{"compound": "the reactant complex of the gas-phase protolysis NbF2I3 + HI → NbFI4 + HF", "system": "singlet", "method": "ωB97X-D3(BJ)", "niobium–fluorine distance for the bond that the reaction cleaves [Å]": 1.86, "Mayer bond order for the niobium–fluorine bond that undergoes cleavage in the reaction": 1.00, "hydrogen–iodine distance for the bond that the reaction cleaves [Å]": 1.62, "Mayer bond order for the hydrogen–iodine bond that undergoes cleavage in the reaction": 0.95, "Nb-I bond distance (bond that forms during the reaction) [Å]": 2.99, "niobium-iodine bond order from Mayer analysis for the bond that the reaction forms": 0.47}